A tin-for-indium substitution (site 7 of 7) in monoclinic In₇AsSb₆ [Cm, #8] (on 1 of 21 sublattice sites) was studied in GGA-PBEsol, where its density of states within about 0.4 eV of the Fermi level equals 0.113 states/eV per atom.

A neutral vacancy on the carbon sublattice in hexagonal Mn₂AuC [P6₃/mmc, #194] (supercell size: 32 atoms) was studied in r2SCAN+rVV10, where its density of states within about 0.4 eV of the Fermi level equals 0.408 states/eV per atom, its spin polarisation near the Fermi level equals -44.70 %, its net spin moment of the cell equals 47.95 μB and its largest spin moment on one atom equals 3.292 μB.